NbMoIr2Co4 (space group Amm2) | r2SCAN | volume: 13 Å³ per atom